{"compound": "amorphous InGaZnO₄ with a low mass density of 5.24 g cm⁻³", "system": "O atom (bonded to 2 Ga and 1 Zn; 2.91 Å from the defect) at an O vacancy with one H 2.5 Å away (charge -1; as H on metal; the missing O was bonded to 2 In and 2 Zn; the metals nearest to the vacant site are In at 1.7 Å, Zn at 1.8 Å, In at 2.1 Å, Zn at 2.3 Å and Ga at 3.4 Å)", "method": "LAK on r2SCAN geometries", "remark": "such values missed their lab check; a learned potential made the glass; it may ionize in a larger cell; metals trap two of the electrons, and in HSE06 such forms are almost never as stable as charge +1; the sign means little, as η is near 1", "¹⁷O quadrupolar coupling constant C_Q [MHz]": 4.45}
{"compound": "amorphous Ga-Zn oxide (Ga:Zn = 1:1)", "system": "O atom (bonded to 1 Ga and 2 Zn; 3.78 Å from the defect) at interstitial H (charge +1; as a hydroxyl; nearest metals Zn at 2.2 Å, Zn at 2.5 Å, Ga at 2.7 Å, Zn at 2.7 Å and Ga at 2.8 Å)", "method": "LAK on r2SCAN geometries", "remark": "such values missed their lab check; a learned potential made the glass; includes a lasting rearrangement of the glass; the sign means little, as η is near 1", "¹⁷O quadrupolar coupling constant C_Q [MHz]": -4.58}
{"compound": "amorphous In-Zn oxide (In:Zn = 5:1)", "system": "O atom (bonded to 4 In; 3.03 Å from the defect) at an O vacancy (charge 0; the missing O was bonded to 2 In and 1 Zn; nearest metals Zn at 1.7 Å, In at 2.1 Å, In at 2.5 Å, Zn at 2.7 Å and In at 3.0 Å)", "method": "r²SCAN", "remark": "such values missed their lab check; a learned potential made the glass; it may ionize in a larger cell", "¹⁷O quadrupolar coupling constant C_Q [MHz]": 2.91, "EFG tensor asymmetry": 0.35}
{"compound": "amorphous In-Ga-Zn oxide (In:Ga:Zn = 1:3:2)", "system": "O atom (bonded to 2 Ga and 1 Zn at 1.84 to 1.98 Å), defect-free, quenched sample 8", "method": "r2SCAN with semicore states", "remark": "such values missed their lab check; a learned potential made the glass", "¹⁷O quadrupolar coupling constant C_Q [MHz]": 5.65}